Computed values

formula & symmetry & case & functional & shortest H–S bond length, q = +1 [Å] \\
\hline
ordered ZnSe$_{0.25}$S$_{0.75}$ & P-43m, #215 & hydrogen interstitial (H$_{i}$), chemically ordered alloy & r²SCAN & 1.35 \\